Calculated properties

Crystal, Symmetry, System, Theory, Remark, Result
CdI2-type SiS2, P-3m1, "manganese substituting for silicon (Mn(Si)), 1 of 9 replaced", r2SCAN+rVV10, -, substitution energy -0.58 eV
Ti2Nb2GaC3, P63/mmc, "Zr substituting for Ti, 25% Zr", r2SCAN+SOC, -, density of states within about 0.4 eV of the Fermi level 0.423 states/eV per atom
trigonal BaPtTeO6, P312, "(11-20) surface plane, slab thickness = 10.5 Å", HSE06 hybrid DFT, "doubtful: the cells may differ in a second way, such as a distortion that only some of them made, so their differences needn't come from the stated change", calculated smallest direct gap 2.497 eV
tetragonal TaMoIr2, P4/mmm, "neutral missing iridium atom (V(Ir)), relative to the pure elements, supercell of 32 atoms", r2SCAN+SOC, -, formation energy 3.69 eV
monoclinic W3MoS4Te4, Cm, "2D form, 1L", HISS, -, calculated band gap 1.84 eV
rhombohedral LiFeSn2O6, R3, -, HSE06 hybrid DFT, -, largest spin moment on one atom 4.195 μB
tetragonal V2MoAu, P4/nmm, -, PET-OMat-S (machine-learned potential), -, volume 15.2 Å³/atom
trigonal Pt3TeS3Se2, P3m1, "phosphorus substituting for sulfur (P(S)) (site 1 of 3), 1 of 12 replaced", HSE06+D3(BJ), doubtful: it relaxed to a cell whose proportions differ from the given one's by over 8%, density of states within about 0.4 eV of the Fermi level 0.107 states/eV per atom
tetragonal YNbO4, I41/amd, -, HSE06 hybrid DFT, -, formation energy -3.28 eV/atom
ZrTi6Sn4, R-3m, "neutral Sn vacancy (10-fold site), 33-atom cell, from the pure elements", DFT (PBEsol), -, formation energy 3.60 eV
monoclinic Sr2In2O5, C2/m, -, SevenNet-0 (machine-learned potential), -, bulk modulus 109 GPa
orthorhombic Hf3SiC, Cmcm, "neutral missing silicon atom (V(Si)), simulation box of 30 atoms", r2SCAN meta-GGA, -, density of states within about 0.4 eV of the Fermi level 0.535 states/eV per atom